With r2SCAN+rVV10, we obtain for a (110)-oriented MgNiIn4 surface (I4/mcm) (treated as non-magnetic) a work function of 4.01 eV.
With Boltzmann equation in r2SCAN, we obtain for chalcopyrite zinc silicon phosphide a share of the lattice thermal conductivity that is tunnelling between modes at 300 K by the Boltzmann equation in r2SCAN of 0.58 %, a ratio of the best direction's lattice thermal conductivity to the worst's at 300 K by the Boltzmann equation in r2SCAN of 1.01, a lattice thermal conductivity in its worst direction at 300 K by the Boltzmann equation in r2SCAN of 27.64 W/(m K), a mean width of the phonons, as a share of their frequency, at 300 K by the Boltzmann equation in r2SCAN of 0.62 % and a mean lattice thermal conductivity in r2SCAN at 300 K of 27.8 W/(m K).
Calculations on Cs2Te2 (Pbam) with HSEsol yield an electronic permittivity of 4.83, a lowest optical vibration at Γ of 26 cm⁻¹ and a highest vibration at Γ, with the longitudinal shift of 184 cm⁻¹.
With DFT-r2SCAN, we obtain for Cu2CdSiTe2S2 (Fmm2) an energy of formation of -0.38 eV per atom.